Computed values

formula & system & theory & remark & result \\
\hline
a free-standing (112) film of 8 cation layers cut from tetragonal (P42/nmc) HfO2 & indexed on a 3.6 × 3.6 × 5.2 Å cell, at +1.5% biaxial strain, bare & r2SCAN+rVV10 & this method missed its lab check; it may have no barrier to the lower form; only metastable & relaxation of the metal-layer spacing d_7,8 compared with the bulk crystal (first layer on the side with the higher vacuum energy level) -23.1 % \\
isolated slab with 16 metal-atom layers built from bulk ferroelectric Pca21 ZrO2 in the (011) orientation & c as the polar axis, unpassivated, surface polarity assigned as cleaved & r2SCAN+rVV10 & this method missed its lab check; the film left that phase as it relaxed, and what it became depends on the search & Δd_7,8/d_bulk (cation layers counted from the positive-polarization face) -20.9 %; Δd_8,9/d_bulk (cation layers counted from the positive-polarization face) 25.2 %; Δd_9,10/d_bulk (cation layers counted from the positive-polarization face) -21.0 %; Δd_10,11/d_bulk (cation layers counted from the positive-polarization face) 26.8 %; Δd_11,12/d_bulk (cation layers counted from the positive-polarization face) -22.8 %; Δd_12,13/d_bulk (cation layers counted from the positive-polarization face) 30.5 % \\